DFT results

Crystal & Symmetry & System & Method & Remark & Energy relative to the unstrained structure [meV/atom] & Mean in-plane normal stress in the tension-positive convention [GPa] \\
\hline
RbAlO2 & Pna21 & -2% biaxial strain in the (001) plane & SevenNet-l3i5+D3(BJ) (machine-learned potential) & doubtful & 5.867 & -2.312 \\